Σ59 (553)[1-10] symmetric tilt grain boundary in fcc Cu, laterally clamped tension normal to the boundary at 0 K, bicrystal with 50 sites, least width 2.5 Å, boundary spacing 12 Å, 450 eV energy cutoff, clean bicrystal length as gauge length, tension counted positive / DFT-PBEsol / axial stress at an applied strain of 18% 19.2 GPa / axial stress at an applied strain of 21% 16.8 GPa
antipolar Pbca Hf₀.₅Zr₀.₅O₂ (010) slab in vacuum (6 cation layers), indices based on a 10.0 × 5.2 × 5.1 Å unit cell, layered Hf/Zr ordering, 2 adsorbed HF per face, 51 Å² surface cell / r2SCAN+rVV10 (remark: not checked against measurements; sensitive to the arrangement of H) / absolute electrostatic potential energy difference between the vacuum regions on either side of the slab 0.08 eV